Simulation summary

SiO₂(101)-supported Sb_2 (α-cristobalite phase, 2.4 –OSiMe3 and 2.4 –OH per nm² of surface), lowest form found, unreacted with the surface
functional: r²SCAN+rVV10
remark: this method missed its lab check; an atom lies within the surface; may include a change of the surface itself; includes the cost of raising sunken adatoms to the surface
energy released per atom when isolated adatoms aggregate into the cluster (positive if exothermic): 1.34 eV
E_detach (one atom to an isolated adatom): 2.68 eV

a 5-atom Re cluster on monolayer 1T-PtSe2, lowest form found, unreacted with the surface
functional: r²SCAN+rVV10
remark: this method missed its lab check; rests on an intact structure that is metastable against reacting with the surface
energy released per atom when isolated adatoms aggregate into the cluster (positive if exothermic): 2.38 eV
ΔE per atom relative to bulk metal: 3.39 eV
Eb/n relative to isolated gas-phase atoms (positive = bound): 4.57 eV
splitting energy into 3-atom + 2-atom adsorbed clusters: 4.60 eV